First-principles data

At the vdW-DF2 level, PbCdZn$_2$Se$_4$ (100) (space group I$\bar{4}$) (9.2 Å thick) (remark: doubtful: it includes the strain energy of another functional's geometry) shows an E$_{surf}$ of 0.38 J/m2.
According to GGA-PBEsol, a (001)-oriented slab of Mn$_2$Zn$_5$ (film thickness ca. 10 Å, Miller–Bravais indices {11-23} in the hexagonal parent, Cr substitution at the outermost Mn positions) has a magnetic moment per atom of 0.96 μB per atom.
According to mBEEF, Y8SbAs3Te4 (space group R-3m) has a DOS near E$_F$ (about ±0.4 eV) of 0.362 states/eV per atom.
According to optPBE-vdW, W substituting for Hf in HfCo4Ga3 (space group P4/mmm) (1 in 4) has a DOS near E$_F$ (about ±0.4 eV) of 0.623 states/eV per atom, a spin polarisation in the vicinity of the Fermi level of 19.23 %, a M$_{tot}$ per cell of 6.824 μ_B and a highest spin moment of any atom of 0.476 μ_B.
According to PET-MAD-S 1.6+D3(BJ) (machine-learned potential), Ac$_2$S$_2$Te (space group P$\bar{3}$m1) (remark: without LO-TO splitting) has a highest Γ-point phonon frequency of 230 cm-1.
According to r²SCAN, a neutral F monovacancy (V$_{F}$) in NaAlAsO$_4$F (space group C2/c) (32-atom cell, μ$_i$ = μ$_i$(pure element)) has an E$_{form}$ of 7.02 eV.
At the HSE level, a neutral Sr vacancy (site 2 of 2) in Sr3TiFe2O9 (space group P-3m1) (45-atom cell) shows a DOS near E$_F$ (about ±0.4 eV) of 0.032 states/eV per atom, a spin polarisation in the vicinity of the Fermi level of 7.74 %, a M$_{tot}$ per cell of 22 μ_B and a highest spin moment of any atom of 3.978 μ_B.
At the HSE12 level, Nb$_6$WPd (100) (space group I4/mmm) (4.6 Å thick) shows a theoretical VBM–CBM gap of 0.00 eV.
According to PET-OMAD-S (machine-learned potential), Ti4NbGa3 (space group I4/mmm) has an elastic tensor component C$_{44}$ of 80.63 GPa, a Poisson's ratio (Voigt–Reuss–Hill average) of 0.388, a longitudinal sound velocity v$_l$ (polycrystalline) of 4.979 km s⁻¹, an aggregate shear-wave velocity V$_S$ of 2.128 km s⁻¹ and a Debye temperature from elastic constants of 286.2 K.
At the GGA-PBEsol level, a P substitutional on O (P$_{O}$) (site 15 of 15) in Al$_{10}$Ge$_2$O$_{19}$ (space group Cmc2$_1$) (1-in-38 replacement) (remark: doubtful) shows a highest spin moment of any atom of 0.189 μ_B.
At the HSE level, an Ir substitutional on Ge (Ir$_{Ge}$) (10-fold site) in Nb$_5$Ge$_3$ (space group Fmmm) (1-in-12 replacement) shows a DOS near E$_F$ (about ±0.4 eV) of 0.340 states/eV per atom.
According to r²SCAN, Mn$_6$Co$_5$Ni (001) (space group Immm) (18.0 Å thick) has an E$_{surf}$ of 2.43 J/m2.